Formula & Symmetry & System & Method & Remark & Result \\
\hline
rutile tin dioxide & P4$_{2}$/mnm & C$_\text{O}$, net spin moment: 1 μB for charge +5, 0 μB for charge +4, metastable defect configuration for charge +4 & DFT-HSE06 & it has rearranged away from the named sites; one charge is never the lowest (negative U); the same atoms are lower as another defect; an unsure charge correction; such energies were too low in their lab check & vertical photoionisation energy for electron release from charge state +4 2.55 eV; vertical emission energy for recombination of a valence band hole with the defect in charge state +4 0.31 eV \\
magnesium oxide (MgO) & - & Sc$_\text{Mg}$, μ$_{tot}$(q = +1) = 0 μB, μ$_{tot}$(q = 0) = 1 μB & HISS & such values missed their lab check & vertical photoionisation energy for electron release from charge state 0 2.37 eV; vertical emission energy for recombination of a valence band hole with the defect in charge state 0 5.44 eV \\